DFT results

Ag3PdBr6Cl2 in C2/m | r²SCAN+rVV10 | bare plasma frequency ω_pl 1.41 eV | rms electron group velocity at E_F 1.80 ×10⁵ m/s | product of electrical resistivity ρ and carrier mean free path λ 50.8 ×10⁻¹⁶ Ω m² | minimum plasma frequency 0.94 eV | plasma frequency along the direction where it is highest 1.99 eV | ρλ along the most favorable axis 28.4 ×10⁻¹⁶ Ω m²
Ag8AuIn2 in C2/m | r2SCAN | bare plasma frequency ω_pl 7.10 eV | rms electron group velocity at E_F 11.5 ×10⁵ m/s | product of electrical resistivity ρ and carrier mean free path λ 11.7 ×10⁻¹⁶ Ω m² | minimum plasma frequency 6.91 eV | plasma frequency along the direction where it is highest 7.41 eV | ρλ along the most favorable axis 11.0 ×10⁻¹⁶ Ω m²
Y8ZnTe4Se3 in R-3m | r²SCAN+rVV10 | bare plasma frequency ω_pl 2.81 eV | rms electron group velocity at E_F 4.20 ×10⁵ m/s | product of electrical resistivity ρ and carrier mean free path λ 28.1 ×10⁻¹⁶ Ω m² | minimum plasma frequency 2.33 eV | plasma frequency along the direction where it is highest 3.02 eV | ρλ along the most favorable axis 24.4 ×10⁻¹⁶ Ω m²
Ca3RuGa3Ge2 in P-62m | r2SCAN | bare plasma frequency ω_pl 3.44 eV | rms electron group velocity at E_F 3.85 ×10⁵ m/s | product of electrical resistivity ρ and carrier mean free path λ 18.3 ×10⁻¹⁶ Ω m² | minimum plasma frequency 2.65 eV | plasma frequency along the direction where it is highest 3.77 eV | ρλ along the most favorable axis 15.7 ×10⁻¹⁶ Ω m²
alpha-lanthanum metal | r2SCAN | bare plasma frequency ω_pl 3.86 eV | rms electron group velocity at E_F 3.56 ×10⁵ m/s | product of electrical resistivity ρ and carrier mean free path λ 13.0 ×10⁻¹⁶ Ω m² | minimum plasma frequency 3.59 eV | plasma frequency along the direction where it is highest 4.34 eV | ρλ along the most favorable axis 11.7 ×10⁻¹⁶ Ω m²
Y5Pt2Sb in I4/mcm | r2SCAN | bare plasma frequency ω_pl 1.88 eV | rms electron group velocity at E_F 2.25 ×10⁵ m/s | product of electrical resistivity ρ and carrier mean free path λ 34.1 ×10⁻¹⁶ Ω m² | minimum plasma frequency 1.81 eV | plasma frequency along the direction where it is highest 2.01 eV | ρλ along the most favorable axis 31.9 ×10⁻¹⁶ Ω m²
Sc4NiPd in F-43m | r2SCAN | bare plasma frequency ω_pl 1.30 eV | rms electron group velocity at E_F 0.95 ×10⁵ m/s | product of electrical resistivity ρ and carrier mean free path λ 32.7 ×10⁻¹⁶ Ω m²
ScFe4Zn8 in I4/mmm | r2SCAN | bare plasma frequency ω_pl 2.89 eV | rms electron group velocity at E_F 2.79 ×10⁵ m/s | product of electrical resistivity ρ and carrier mean free path λ 17.8 ×10⁻¹⁶ Ω m² | minimum plasma frequency 2.84 eV | plasma frequency along the direction where it is highest 2.99 eV | ρλ along the most favorable axis 16.0 ×10⁻¹⁶ Ω m²
Sr2IrCuGa4 in Amm2 | r2SCAN | bare plasma frequency ω_pl 3.84 eV | rms electron group velocity at E_F 5.02 ×10⁵ m/s | product of electrical resistivity ρ and carrier mean free path λ 18.1 ×10⁻¹⁶ Ω m² | minimum plasma frequency 3.25 eV | plasma frequency along the direction where it is highest 4.75 eV | ρλ along the most favorable axis 12.7 ×10⁻¹⁶ Ω m²
CoRuGaSi in F-43m | r2SCAN | bare plasma frequency ω_pl 4.61 eV | rms electron group velocity at E_F 6.00 ×10⁵ m/s | product of electrical resistivity ρ and carrier mean free path λ 16.4 ×10⁻¹⁶ Ω m²
Y3Au7Ga4 in C2/m | r2SCAN | bare plasma frequency ω_pl 3.61 eV | rms electron group velocity at E_F 4.83 ×10⁵ m/s | product of electrical resistivity ρ and carrier mean free path λ 19.5 ×10⁻¹⁶ Ω m² | minimum plasma frequency 2.80 eV | plasma frequency along the direction where it is highest 4.55 eV | ρλ along the most favorable axis 12.3 ×10⁻¹⁶ Ω m²
YTiN2 in R-3m | r2SCAN | bare plasma frequency ω_pl 5.30 eV | rms electron group velocity at E_F 6.24 ×10⁵ m/s | product of electrical resistivity ρ and carrier mean free path λ 11.3 ×10⁻¹⁶ Ω m² | minimum plasma frequency 5.12 eV | plasma frequency along the direction where it is highest 5.64 eV | ρλ along the most favorable axis 9.84 ×10⁻¹⁶ Ω m²